DFT results

1. KAsOF₄ (space group P2₁/c), CB electrons: r2SCAN + SOC S (300 K, doping 1e+18 cm⁻³) -471 μV/K, S (300 K, doping 1e+19 cm⁻³) -277 μV/K, S (300 K, doping 1e+20 cm⁻³) -110 μV/K, S (300 K, doping 1e+21 cm⁻³) -25 μV/K
2. BiTeS (space group C2/m), electrons: r2SCAN + SOC (remark: The undoped crystal's own electrons and holes change the coefficient by 10 μV/K or more up to 10²⁰ per cm³ at 300 K, up to 10²⁰ at 600 K and up to 10²⁰ at 900 K, and the second set's often at heavier doping and lower temperature too. Those values hang on the overlap, and on giving electrons and holes the same relaxation time. r2SCAN can close a real gap. HSE06 gives these bands no gap) S (300 K, doping 1e+18 cm⁻³) -78 μV/K, S (300 K, doping 1e+19 cm⁻³) -80 μV/K, S (300 K, doping 1e+20 cm⁻³) -88 μV/K, S (300 K, doping 1e+21 cm⁻³) -12 μV/K
3. Nd2BiN (space group P4/nmm), electrons: r2SCAN + SOC (remark: The undoped crystal's own electrons and holes change the coefficient by 10 μV/K or more up to 10²⁰ per cm³ at 300 K, up to 10²⁰ at 600 K and up to 10²¹ at 900 K, and the second set's often at heavier doping and lower temperature too. Those values, of which some even have their sign reversed, hang on the overlap, and on giving electrons and holes the same relaxation time. r2SCAN can close a real gap. In the DFT code and without spin-orbit coupling, HSE06 gives these bands no gap) S (300 K, doping 1e+18 cm⁻³) 10 μV/K, S (300 K, doping 1e+19 cm⁻³) 10 μV/K, S (300 K, doping 1e+20 cm⁻³) 7 μV/K, S (300 K, doping 1e+21 cm⁻³) -27 μV/K
4. RhSnSbO₆ (space group P4₂nm), holes: r2SCAN + SOC (remark: The undoped crystal's own electrons and holes change the coefficient by 10 μV/K or more up to 10¹⁸ per cm³ at 900 K, and the second set's often at heavier doping and lower temperature too. Those values hang on the gap, and on giving electrons and holes the same relaxation time. r2SCAN usually makes a gap too narrow. HSE06 gives these bands a gap of 2.64 eV; The holes are so heavy that they may hop rather than move in bands, which the calculation assumes) S (300 K, doping 1e+18 cm⁻³) 794 μV/K, S (300 K, doping 1e+19 cm⁻³) 595 μV/K, S (300 K, doping 1e+20 cm⁻³) 397 μV/K, S (300 K, doping 1e+21 cm⁻³) 203 μV/K